rev-vdW-DF2 gives a nanosheet of monoclinic Hf2ZrSnS8 in Pm, #6 (1 layer) an ionisation energy of 6.63 eV.